Calculated properties

At the HSE06-D3(BJ)//r2SCAN+rVV10 level, the ligand transfer O* + BBr3 → O-BBr2* + Br*, which hands Br to a top Si atom (originally bonded to 4 O) on amorphous SiO2 at a free-OH density of 1.4 nm⁻² (surface area of 1.45 nm² per cell) (remark: not checked against measurements; one patch of a glass that a learned potential made; the site is in a strained three-membered ring; the surface is metastable, as it has a lower form) shows a reactant adsorption energy before reaction (negative means binding) of -0.69 eV and a reaction energy relative to the separated reactants of -2.09 eV.
According to HSE06-D3(BJ)//r2SCAN+rVV10 with a CCSD(T) cluster correction, the reaction N-SiH2(NEt2)* + N2H4 → N-SiH2(NHNH2)* + HNEt2 (co-reactant's ligand exchange; following N-H* + SiH2(NEt2)2 → N-SiH2(NEt2)* + HNEt2; the grafted Si is bonded to one NH of the surface) on β-Si3N4(0001) terminated with 6.0 NH2 and 6.0 NH groups per nm² (in-plane supercell area of 1.50 nm²) (remark: not checked against measurements) has an E_ads before reaction (negative = bound) of -0.43 eV, an overall reaction energy ΔE (isolated reactants → isolated products) of 0.04 eV, a net energy change for adsorption plus surface reaction, starting from separated reactants and excluding product desorption of -0.29 eV and an energy required to desorb the gaseous product of 0.33 eV.